formula, case, theory, remark, lowest-energy charge state over the entire In₀.₅Ga₀.₅As bandgap [e]
a Ga dangling bond (backed by three As) near the interface of Al2O3 on In0.5Ga0.5As(110), "1.1 Å into the In0.5Ga0.5As from interface 1, the upper (110) face of In0.5Ga0.5As against Al2O3", HISS, one site in one model; shallow levels aren't counted, 1